{"compound": "monoclinic ZrO2", "space_group": "P21/c", "system": "Sn migration by the interstitial mechanism, path: the lowest for long-range travel along one line, charge +4", "method": "DFT-r2SCAN", "remark": "not checked against measurements", "minimum eigenvalue of ΔPij = Pij(saddle) − ⟨Pij(ground state)⟩, averaged over orientations, P being the elastic dipole tensor (positive for expansion) [eV]": 0.7, "ΔP2 (ΔP1 ≤ ΔP2 ≤ ΔP3), principal values of the saddle-point elastic dipole minus the orientation-averaged ground-state dipole, positive = expansive [eV]": 5.3, "max. principal value of the migration dipole tensor, transition state minus orientational average of the ground state (> 0 for expansion) [eV]": 18.5}
{"compound": "α-cristobalite SiO2(101) with a single-silanol density of 4.9 nm⁻²", "system": "reaction O-SiHMe2* + H → O-SiHMe(CH2)* + H2 (hydrogen abstraction by a radical; following O-H* + SiH2Me2 → O-SiHMe2* + H2; the grafted Si is bonded to one O of the surface), slab area 1.63 nm² per cell", "method": "r2SCAN+rVV10", "remark": "not checked against measurements; no other adsorption site was searched", "reactant adsorption energy (negative if bound) [eV]": -0.08}
{"compound": "interstitial H near the interface of SiO2 on Si(001) under 1.5% biaxial compression", "system": "8.3 Å into the Si from interface 1, bonded to 2 Si at charge +1, bonded to 1 Si at charge -1", "method": "HISS", "remark": "one site in one model; shallow levels aren't counted", "charge state of lowest formation energy with EF at the silicon valence band edge [e]": 1, "stable charge state at the Si CBM [e]": -1}
{"compound": "F_O in a-InGaZnO4", "system": "O site, d(O–Ga) = 1.89, 1.89 Å and d(O–In) = 2.20 Å in the pristine structure, EF = E_CBM, chemical potentials from ½F2 and ½O2", "method": "DFT-HSE06", "remark": "a learned potential made the glass; not checked against measurements; one site in one model", "defect formation energy, q = +1 [eV]": -0.82, "defect formation energy, q = -1 [eV]": 0.54}
{"compound": "Ru(0001), with a quarter layer of O in hcp hollows (2×2)", "system": "reaction SiMe3(NMe2) → C5H14NSi* + H* (by C-H scission, on the surface's metal atoms; SiMe3(NMe2) = (dimethylamino)trimethylsilane), 1.01 nm² cell", "method": "RPBE//r2SCAN+rVV10", "remark": "r2SCAN+rVV10 missed its lab check on barriers", "activation energy from the adsorbed state [eV]": 0.14, "TS energy relative to separated reactants [eV]": 0.89}
{"compound": "reaction C6H6* → cyclo[CCHCHCHCHCH]* + H* on Si-terminated C54-TiSi2(111) precovered with 18.4 Si per nm²", "system": "cell cross-section 1.36 nm^2", "method": "RPBE//rev-vdW-DF2", "remark": "not checked against measurements; the surface itself rearranges; the layer rearranges into a lower form than its reference; an adsorbed state may be short-lived; the layer is metastable", "ΔrE for separately adsorbed species [eV]": -1.34}
{"compound": "amorphous Si3N4 with 4.3 NH2 and 4.3 NH per nm²", "system": "etch step (*N)3SiF + HF(g) + H2O(g) → (*N)2SiF2 + *NH + H2O(g) (HF breaking the Si-N back bond, with H2O as the proton's relay), at a site where one Si atom starts bonded to F at 1.59, N at 1.73, N at 1.76, N at 1.78 Å, 1.16 nm² cell", "method": "HSE06-D3(BJ)//r2SCAN+rVV10", "remark": "not checked against measurements; its edge-sharing tetrahedra may be unusually reactive; one patch of a glass that a learned potential made; one site of one small amorphous model; the surface is metastable, as it has a lower form", "net reaction energy including product desorption, relative to the separated reactants [eV]": -0.33}
{"compound": "amorphous HfO2 film surface with an areal OH density of 6.7/nm²", "system": "reaction C4H12NOSi* + H2O → C4H13NOSi + OH* at a full inhibitor layer of bis(dimethylamino)dimethylsilane (bound by SiMe2(NMe2)2 + H* → SiC4H12N* + C2H7N; 1.7 per nm²), simulation cell cross-section 1.19 nm²", "method": "rev-vdW-DF2//r2SCAN+rVV10", "remark": "r2SCAN+rVV10 missed its lab check on layers' densities and losses; one patch of a glass that a learned potential made", "activation energy from the adsorbed state [eV]": 0.56, "TS energy relative to separated reactants [eV]": -0.01, "E(adsorbed products) − E(separated reactants) [eV]": -0.01, "energy of the separated products relative to the separated reactants [eV]": 0.94, "product desorption energy [eV]": 0.95}
{"compound": "bare Pt(111) slab", "system": "C atom (in C2H6N; bonded to 3 H and N; one of 2 alike) of the adsorbed product of the step SiMe3(NMe2) → SiMe3* + NMe2*, adsorbate coverage of 0.94 per nm²", "method": "PBEsol ΔSCF on r2SCAN+rVV10 geometries", "remark": "not checked against measurements; the program warned about the relaxation's electronic state; the product may have lower forms", "C 1s BE shift from C attached to 3 H and one N in TMSDMA vapor, after addition of the adsorbate-free substrate's work function [eV]": -0.56}
{"compound": "GaN", "space_group": "F-43m", "system": "Cu interstitial at the (111) intrinsic stacking fault, charge state +1", "method": "HSE06 on r2SCAN geometries", "remark": "not checked against measurements", "minimum segregation energy over sites in the planar fault, for the side of the polar fault on which the defect has the lower energy, negative if bound to the fault [eV]": 0.194, "minimum segregation energy over sites near the planar fault, for the side of the polar fault on which the defect has the lower energy, negative if bound to the fault [eV]": 0.003}
{"compound": "HCOO-covered Mo(110)", "system": "cell cross-section 1.12 nm^2", "method": "optB88-vdW//rev-vdW-DF2", "average formation energy per adsorbate at a coverage of 0.9 nm⁻², relative to gas-phase H2O, CH4 and H2 [eV]": -0.26, "average formation energy per adsorbate at a coverage of 2.7 nm⁻², relative to gas-phase H2O, CH4 and H2 [eV]": -0.29, "average formation energy per adsorbate at a coverage of 3.6 nm⁻², relative to gas-phase H2O, CH4 and H2 [eV]": -0.29, "average formation energy per adsorbate at a coverage of 7.1 nm⁻², relative to gas-phase H2O, CH4 and H2 [eV]": -0.31, "average formation energy per adsorbate at a coverage of 8.0 nm⁻², relative to gas-phase H2O, CH4 and H2 [eV]": 0.01, "average formation energy per adsorbate at a coverage of 10.7 nm⁻², relative to gas-phase H2O, CH4 and H2 [eV]": 0.75}
{"compound": "amorphous In-Ga oxide (In:Ga = 3:1)", "system": "O atom (bonded to 2 In and 1 Ga; 2.93 Å from the defect) at an O vacancy holding one H (charge -1; as H on metal; the missing O was bonded to 2 In and 2 Ga; nearest metals Ga at 2.0 Å, In at 2.2 Å, In at 2.4 Å, Ga at 2.5 Å and Ga at 3.3 Å)", "method": "DFT-r2SCAN", "remark": "not checked against measurements; a learned potential made the glass; it may ionize in a larger cell; metals trap two of the electrons, and in HSE06 such forms are almost never as stable as charge +1; includes a lasting rearrangement of the glass; without the cell's charged background, about 0.2 eV higher per unit of positive charge; with the core hole its sign may differ", "initial-state O 1s core-level shift (CLS) from the mean O binding energy in the defect-free film [eV]": -0.11, "defect-induced initial-state shift in the O 1s binding energy of the same atom [eV]": 0.06}
{"compound": "hexagonal BN", "system": "complex formed by a N-site vacancy and interstitial H, at the measured lattice, charge 0, Cs symmetry, local vibrational mode: the only one, mainly a stretch of B-H", "method": "DFT-r2SCAN", "harmonic vibrational frequency [cm^-1]": 2679, "harmonic wavenumber with deuterium substituted for the hydrogen atom of the defect [cm^-1]": 1979, "harmonic frequency with ¹⁰B replacing one ¹¹B atom 1.18 Å from the defect's H [cm^-1]": 2690}
{"compound": "protonolysis reaction MoO2I2(g) + N2H4(g) → MoO2(NH2NH)I(g) + HI(g)", "method": "PBE0-D3(BJ)//ωB97X-D3(BJ)", "remark": "the same calculation in ωB97M-V missed its lab check on activation energies", "enthalpy of the singlet transition state for step 2 of 2 relative to the separated reactants at 298 K [kJ mol⁻¹]": -11.6}
{"compound": "MoPt2-type WPt2", "system": "r2SCAN-optimized geometry with lattice parameters a < b < c", "method": "LAK", "ballistic conductance per unit area across the (111) plane [×10¹⁵ S/m²]": 1.02}
{"compound": "monoclinic HfO2(010) between TiN(001) electrodes", "system": "O atom (bonded to 1 Hf at 1.93 Å, 1 Ti at 2.00 Å and 1 La at 2.18 Å; bonded to the added La; 1.9 Å into the monoclinic HfO2(010) from the electrode's outer plane) at La on Hf's site (2.8 Å into the monoclinic HfO2(010) from the electrode's outer plane) in a stack", "method": "PBEsol ΔSCF on r2SCAN geometries", "remark": "atoms' shifts narrowly missed their lab check; one small model of the interface; the stack has a lower, rebuilt form", "O 1s binding energy shift with respect to the same atom without the defect [eV]": -0.65, "initial-state term of ΔEB(O 1s) relative to the same atom in the defect-free model [eV]": -0.55, "final-state component of the O 1s CLS vs. the same atom in the defect-free cell [eV]": -0.10}
{"compound": "CF3CH2OH → OCH2CF3 + H (gas phase)", "system": "parent molecule: 2,2,2-trifluoroethanol", "method": "B2GP-PLYP-D3(BJ)//ωB97X-D3(BJ)", "remark": "not checked against measurements", "bond cleavage energy at 0 K [eV]": 4.44}
{"compound": "interstitial H in a stack of orthorhombic Hf0.5Zr0.5O2 between TiN(111) electrodes with 5.6 more O per nm²", "system": "8.1 Å from the electrode's outer plane at interface 1, in the orthorhombic Hf0.5Zr0.5O2, 6.3×10¹³ per cm²", "method": "DFT-HSE06", "remark": "one site in one model; run without spin; only one void was searched; not checked against measurements", "formation energy with the electron reservoir at the electrode Fermi level and H2 molecules as the atomic reservoir [eV]": 0.05}
{"compound": "solid Ti(C5Me5)(C7H15N2)(Me)2 (C7H15N2 has SMILES CCN=C[N-]C(C)(C)C)", "system": "molecular crystal (hypothetical), prototype: Zr analogue, space group: P21/c, f.u. per primitive cell: 4, disorder: approximated by an ordered model", "method": "r2SCAN+rVV10//rev-vdW-DF2", "remark": "the same calculation in rev-vdW-DF2 missed its lab check on differences between like compounds", "static-lattice sublimation energy [kJ mol⁻¹]": 132.9, "subl. enthalpy (298 K, ΔE_static − 2RT approximation) [kJ mol⁻¹]": 127.9}
{"compound": "amorphous Al2O3 film surface with an areal OH density of 7.2/nm²", "system": "reaction O-H* + Mo(MeCp)(CO)2(NO) → O-Mo(CO)2(NO)* + MeCpH (Mo(MeCp)(CO)2(NO) = dicarbonyl(methylcyclopentadienyl)(nitrosyl)molybdenum) at a full inhibitor layer of acetic acid (bound by AcOH + OH* → C2H3O2* + H2O; 5.4 per nm²), simulation cell cross-section 1.11 nm²", "method": "r2SCAN+rVV10", "remark": "one patch of a glass that a learned potential made; the reference layer relaxed to a lower form; the slab has a lower form", "H–C distance between the reacting atoms in the transition state [angstrom]": 1.37, "Mo–O distance between the reacting atoms in the transition state [angstrom]": 2.12, "O–H distance between the reacting atoms in the transition state [angstrom]": 1.30, "shortest reacting Mo–C bond distance in the transition-state structure, of 5 [angstrom]": 2.54, "rTS(Mo–C), longest of 5 reacting contacts [angstrom]": 3.90}
{"compound": "gaseous ZrPhCl3", "system": "name: trichloro(phenyl)zirconium", "method": "binary-encounter-Bethe (BEB) theory on Hartree-Fock orbitals with an ωB97M-V threshold", "remark": "not checked against measurements; Hartree-Fock's electronic state may differ from DFT's", "Maxwellian electron-impact ionization rate coefficient at Te = 2 eV [m³/s]": 5.6e-16, "Maxwellian electron-impact ionization rate coefficient at Te = 3 eV [m³/s]": 4.7e-15, "Maxwellian electron-impact ionization rate coefficient at Te = 5 eV [m³/s]": 3.1e-14, "Maxwellian electron-impact ionization rate coefficient at Te = 10 eV [m³/s]": 1.7e-13}
{"compound": "amorphous In-Ga oxide (In:Ga = 1:1)", "system": "Ga atom (neighbours O at 1.83, 1.86 and 1.89 Å; H at 1.58 Å; nearest metal Ga at 2.90 Å; 1.58 Å from the defect) at an O vacancy holding two H (charge +2; as one H on metal and a hydroxyl; the missing O was bonded to 1 In and 2 Ga; nearest metals Ga at 1.6 Å, In at 2.1 Å, Ga at 2.7 Å, Ga at 3.0 Å and In at 3.2 Å)", "method": "DFT-r2SCAN", "remark": "not checked against measurements; a learned potential made the glass; without the cell's charged background, about 0.2 eV higher per unit of positive charge; with the core hole its sign may differ", "initial-state Ga 1s core-level shift (CLS) from the mean Ga binding energy in the defect-free film [eV]": 0.35, "defect-induced initial-state shift in the Ga 1s binding energy of the same atom [eV]": 0.63}
{"compound": "amorphous mixed oxide of indium, gallium and zinc in the atomic proportions 10:1:1", "system": "O atom (of a hydroxyl; neighbours Zn at 2.06 Å (which has 4 O), In at 2.24 Å (6 O), In at 2.30 Å (6 O); H at 0.972 Å; 0.97 Å from the defect) at interstitial H (charge -1; as a hydroxyl; nearest metals Zn at 2.5 Å, In at 2.6 Å, In at 2.7 Å, In at 3.4 Å and In at 3.6 Å)", "method": "LAK ΔSCF on r2SCAN geometries", "remark": "a learned potential made the glass; it may ionize in a larger cell; metals trap two of the electrons, and in HSE06 such forms are almost never as stable as charge +1; includes a lasting rearrangement of the glass; without the cell's charged background, about 0.2 eV higher per unit of positive charge", "O 1s XPS binding energy shift vs. the mean over O atoms in the defect-free film [eV]": 2.29}
{"compound": "W", "space_group": "Im-3m", "system": "Cd on W's site at the top of the slip by 1/2[11-1] on (112)", "method": "DFT-r2SCAN", "cadmium Bader net charge at the nearest site to the fault plane [e]": -0.19, "nearest-neighbour distance of Cd at the site closest to the fault plane [angstrom]": 2.741, "Bader charge on Cd in the bulk-like region far from the fault [e]": -0.13, "distance between Cd and its closest neighboring atom, far from the fault [angstrom]": 2.802, "defect relaxation volume away from the fault, in the bulk-like region [Å^3]": 2.6}
{"compound": "Al,Gd-codoped m-ZrO2 (P21/c), 3.12% Al and 3.12% Gd per cation site, compensating V_O on 1.56% of O sites", "system": "fully relaxed, single Zr30AlGdO63 SQS", "method": "HSE06 on r2SCAN+rVV10 geometries", "remark": "not checked against measurements", "energy relative to the polar o-phase (Pca2_1) [meV per formula unit]": -53.4}
{"compound": "gaseous BF2Br", "system": "name: bromodifluoroborane", "method": "PBE0-D3(BJ)//ωB97X-D3(BJ)", "vertical ionization potential [eV]": 11.70, "first adiabatic ionization energy [eV]": 11.37}
{"compound": "Si–O bond cleavage by HF in the low-k organosilicate cluster model Si(CH3)(OH)2-OSiH3 in aqueous solution", "system": "associative pathway, 3 additional explicit waters, etchant concentration 1 mol/L", "method": "LC-ωPBE-D3(BJ)/SMD//B3LYP-D4", "remark": "this method missed its lab check; in ωB97M-V/SMD it lies below a neighboring minimum, so is no barrier from that side", "ΔG‡(TS2, H transfer) measured from the separated reactants at 25 °C [kJ mol⁻¹]": 60.9, "TS3 free energy vs. free reactants (Si-O bond rupture, 25 °C) [kJ mol⁻¹]": 49.6}
{"compound": "amorphous In-Ga-Zn oxide (In:Ga:Zn = 2:1:1)", "system": "O atom (bonded to 1 In, 1 Ga and 1 Zn; 3.38 Å from the defect) at an O vacancy holding one H (charge +1; as H on metal; the missing O was bonded to 3 In and 1 Zn; nearest metals Zn at 1.9 Å, In at 2.1 Å, In at 2.5 Å, In at 2.6 Å and Zn at 3.5 Å)", "method": "DFT-r2SCAN", "remark": "such values missed their lab check; a learned potential made the glass", "C_Q (e²qQ/h) of ¹⁷O [MHz]": 5.49, "electric field gradient asymmetry parameter": 0.18}
{"compound": "aqueous cleavage of the Ge-Ge bond of GeH2(GeH3)-GeH3 (a cluster model of germanium) by water (helped by ethylenediamine)", "system": "3 additional explicit water molecules, 1 M etchant, direct pathway without adduct formation", "method": "r2SCAN-D4/SMD//B3LYP-D4", "remark": "this method missed its lab check; ωB97M-V's barriers for Ge and SiGe are far above those from measured etch rates", "Gibbs energy of activation at 25 °C taken as the largest increase from the reactants or any preceding minimum [kJ mol⁻¹]": 119.8, "decadic logarithm of the Eyring–Polanyi rate per bond in s⁻¹ at 25 °C with etchant at 1 mol dm⁻³": -8.2}
{"compound": "SiO2/Si0.75Ge0.25(001) strained to Si", "system": "O atom (bonded to 2 Si at 1.61 Å with an angle of 144°; 5.7 Å into the amorphous SiO2 from the interface) in a stack", "method": "DFT-HSE06", "remark": "one small model of the interface; the alloy is an ordered stand-in", "IAO atomic charge of oxygen in the electronic ground state [e]": -0.93}
{"compound": "cyclo[CH(CH2CH3)CH2CH2CH2CH2]* → cyclo[C(CH2CH3)CH2CH2CH2CH2]* + H* on CsCl-type RuSi(110) with mixed Ru/Si termination", "method": "optB88-vdW//rev-vdW-DF2", "remark": "not checked against measurements", "ΔrE for separately adsorbed species [eV]": 0.69}
{"compound": "reaction [Fe(H2O)6]³⁺ + NCS⁻ ⇌ [Fe(NCS)(H2O)5]²⁺ + H2O in aqueous solution", "system": "ligand, in any protonation state: thiocyanate", "method": "r2SCAN-D4/SMD//B3LYP-D4 with no outer waters", "remark": "the same calculation in ωB97M-V/SMD missed its lab check; the method's mean absolute error on like measurements is 8.8 log units", "log stability constant (log₁₀ K) at 25 °C": 17.0}